Computed values

hexagonal yttria in P-3m1, -3% strain along the [11-20] axis, no transverse cell relaxation; r²SCAN; hole effective mass (harmonic mean over directions) 0.923 m0; ΔE vs. the undeformed cell 11.04 meV/atom; uniaxial tensile stress (negative in compression) -8.546 GPa